DFT results

Cs2Rb4Au6SbAs3 (Pm)
functional: DFT (LDA)
remark: doubtful: it includes the strain energy of another functional's geometry
energy relative to the composition-weighted average of CsRb2Au3Sb2 and CsRb2Au3As2 in their R-3m forms: 4.477 meV atom⁻¹